Simulation summary

the (100) WGe2 surface (I4/mmm, no. 139) (6.7 Å thick film) was studied in r2SCAN+rVV10, where its density of states within about 0.2 eV of the Fermi energy equals 0.728 states/eV per atom. Within PBE, WSiC2 (P6_3mc, no. 186) is found to have a density of states within about 0.2 eV of the Fermi energy of 0.463 states/eV per atom, an arithmetic mean of the Voigt and Reuss shear moduli of 97.01 GPa, a VRH Young's modulus of 253.9 GPa, an elastic stiffness constant C11 of 387.4 GPa, an elastic stiffness constant C12 of 136.3 GPa and an elastic stiffness constant C13 of 122.5 GPa. Within r2SCAN, Cu2NiSn (Cmcm, no. 63) is found to have a density of states within about 0.2 eV of the Fermi energy of 0.439 states/eV per atom. The (100) surface of CaNi2As2 (I4/mmm) (6.2 Å film) was studied in PW91, where its density of states within about 0.2 eV of the Fermi energy equals 0.569 states/eV per atom. Within PBEsol, the (100) surface of Ta2NbC3 (C2/m) (20.0 Å film) is found to have a density of states within about 0.2 eV of the Fermi energy of 0.281 states/eV per atom. Within PBE+D3(BJ), a 2D form of TiS2 (P-3m1, no. 164) (4 monolayers) is found to have a density of states within about 0.2 eV of the Fermi energy of 0.158 states/eV per atom. the (110) WGeSi surface (I4mm, no. 107) (11.6 Å thick film) was studied in PBE, where its density of states within about 0.2 eV of the Fermi energy equals 0.627 states/eV per atom. the (100) NiCu surface (C2/m, no. 12) (16.2 Å thick film) was studied in PBEsol, where its density of states within about 0.2 eV of the Fermi energy equals 1.107 states/eV per atom, its near-EF spin polarization equals -47.46 % and its max. atomic spin moment ms equals 0.370 μ_B. Fe5Ni (Cmmm, no. 65) was studied in PBE, where its density of states within about 0.2 eV of the Fermi energy equals 0.997 states/eV per atom, its near-EF spin polarization equals 10.60 % and its max. atomic spin moment ms equals 2.456 μ_B. the (001) MnSe surface (Fm-3m, no. 225) (13.1 Å thick film) was studied in RPBE (remark: not the ground state), where its density of states within about 0.2 eV of the Fermi energy equals 0.607 states/eV per atom, its near-EF spin polarization equals -5.29 % and its max. atomic spin moment ms equals 4.137 μ_B. Within PBEsol, the (010) TiPtSi2 surface (P2_1/m, no. 11) (3.7 Å thick film) is found to have a density of states within about 0.2 eV of the Fermi energy of 0.603 states/eV per atom. Within revPBE, the (001) W4GaS8 surface (F-43m, no. 216) (9.8 Å thick film) is found to have a density of states within about 0.2 eV of the Fermi energy of 0.363 states/eV per atom.